DFT results

| Crystal | Space group | System | Theory | Remark | Result |
|---|---|---|---|---|---|
| Cl substituting Cu at the metastable Σ5 (310)[001] symmetrical tilt grain boundary of θ-CuAl2 | - | solute coverage of one atom per 0.91 nm² | GGA-PBEsol | not checked against measurements; a lower structure may exist | Rice-Wang strengthening energy per solute atom (positive = strengthening, negative = embrittling), solute in its most stable site on either fracture surface -2.09 eV |
| AlN | - | defect pair of a N vacancy defect and N-site O, charge state 0 | r²SCAN | such values missed their lab check, which had only other elements | Al 2p XPS binding energy shift from the pristine host (initial-state approximation, one atom 1.0 Å away from the defect center) 0.29 eV; Al 2p XPS binding energy shift from the pristine host (initial-state approximation, one atom 1.9 Å away from the defect center) 0.19 eV; Al 2p ΔBE (initial state, defective minus perfect crystal, 2-atom average at 2.4 Å from the defect center) 0.56 eV; Al 2p ΔBE (initial state, defective minus perfect crystal, 2-atom average at 3.2 Å from the defect center) 0.07 eV; Al 2p XPS binding energy shift from the pristine host (initial-state approximation, one atom 3.3 Å away from the defect center) 0.27 eV |
| a shorted capacitor of polar (Pca21) ZrO2 (001) between N-ended VN(111) electrodes | - | 8 cation planes thick, rock-salt VN strained to fit the film, abrupt single-domain model, polarization counted from cubic fluorite | spin-polarized r²SCAN+rVV10 on geometries relaxed without spin | the same calculation in HSE06 missed its lab check; the electrode is strained by up to 5.0%; an electrode reconstructed | n-type Schottky barrier with polarisation pointing away from the interface 2.10 eV; electron injection barrier at the electrode to which the polarization points 2.61 eV; EF − EV at the interface that the polarisation points away from 2.35 eV; hole barrier height for polarization directed toward the interface 1.84 eV |
| Cs atom inserted into amorphous SiO2 | - | q = +1 e, Fermi level in mid-gap, arithmetic mean over the global-minimum sites of the cells | PBEsol on r²SCAN geometries | not checked against measurements; a learned potential made the glass | solution energy with respect to elemental bulk Cs -2.39 eV; solution energy referenced to the isolated Cs atom -3.17 eV |
| diffusion of the Al vacancy along the coincidence interface of RuAl(110) with Ti-terminated TiN(111) | - | commensurate 13:21 interface supercell, rotated 11.3°, TiN strained 1.7%/-1.2% | r²SCAN | this method missed its lab check; an idealized interface; not relaxed in its magnetic state | excess migration barrier over bulk for the easiest direction 0.08 eV; migration barrier in the easiest direction minus the bulk's, plus the segregation energy -0.83 eV |
| bare Mo(110) | - | ordered monolayer of the carboxylic acid C12H24O3 (R-COOH → RCOO* + ½ H2, R = 11-hydroxyundecyl), 4.77 molecules per nm², 1 per cell | BEEF-vdW on rev-vdW-DF2 geometries | this kind of calculation missed its lab check; such changes were mostly too negative; a carboxylate has bent over, and binds through its carbon too | WF shift vs. uncoated substrate -0.52 eV |
| *SiH2Cl → *SiHCl + *H on Mo5Si3(110) (Si-terminated) | - | - | harmonic transition-state theory on optB88-vdW//rev-vdW-DF2 | the same calculation in rev-vdW-DF2 missed its lab check on barriers | log10 of the rate constant of the forward reaction in s⁻¹ at 200 °C 5.6; log10 of the rate constant of the forward reaction in s⁻¹ at 300 °C 7.0; log10 of the rate constant of the forward reaction in s⁻¹ at 400 °C 8.0; log10 of the reverse rate coefficient in s⁻¹ per surface site at 300 °C, for unit coverages of the reacting species 6.0 |
| cubic Ir | Fm-3m | randomly distributed C interstitials, concentration of 5.8 per 100 host sites, no thermal vibrations, isotropic average | PBEsol + Kubo-Greenwood | not checked against measurements; spin-orbit coupling, which is left out, would probably raise it | residual resistivity ρ0 11.9 μΩ cm; specific residual resistivity of the defects ρ0/c 2.1 μΩ cm per % of sites |
| monoclinic InGaZnO4 | P2/m | defect pair of a Zn-on-Ga antisite defect and Zn-site Li, cation-ordered cell, minimum-energy defect configuration for every charge state | HSE | the supercell may bias an open shell's anisotropy; its two charges lie on unlike sites or axes; it may have changed its form; a charge isn't stable at this strain; not checked against measurements | (+1/0) charge transition level above the VBM at +2% biaxial strain in the (001) plane -0.173 eV |
| anatase TiO2 with 1 Ti replaced by Zr in a supercell of 8 formula units | - | (101)-oriented film under -2% biaxial strain, space group Cm | DD-PBE0 on r²SCAN+rVV10 geometries | not checked against measurements | computed band-gap energy 3.67 eV |
| adlayer of CoCp on Si-terminated CoSi2(111) | - | 1.49 nm² of surface per periodic cell | optB88-vdW//rev-vdW-DF2 | not checked against measurements | mean formation energy per adsorbate at 0.7 per nm², against Co(s), CH4(g) and H2(g) 4.15 eV; mean formation energy per adsorbate at 1.3 per nm², against Co(s), CH4(g) and H2(g) 4.22 eV; mean formation energy per adsorbate at 2.0 per nm², against Co(s), CH4(g) and H2(g) 4.30 eV; mean formation energy per adsorbate at 2.7 per nm², against Co(s), CH4(g) and H2(g) 4.36 eV; mean formation energy per adsorbate at 3.4 per nm², against Co(s), CH4(g) and H2(g) 4.90 eV; mean formation energy per adsorbate at 4.0 per nm², against Co(s), CH4(g) and H2(g) 5.23 eV |
| La3Ga4Cl | I4/mcm | r2SCAN structure | HSE06 + Boltzmann transport with a constant relaxation time | the same calculation in r2SCAN missed its lab check on Hall coefficients for a constant mean free path; the mean Hall coefficient's sign depends on the scattering that is assumed | low-field ordinary Hall constant at 295 K for a field applied along the a direction (positive if hole-like) -2.33 ×10⁻¹⁰ m³/C; low-field ordinary RH (295 K, H ∥ c) 22.4 ×10⁻¹⁰ m³/C; orientationally averaged weak-field ordinary Hall coefficient at 295 K 5.90 ×10⁻¹⁰ m³/C |